First-principles data

manganese cobalt germanide (MnCo4Ge6) [#121] by GAM -> formation energy -0.07 eV per atom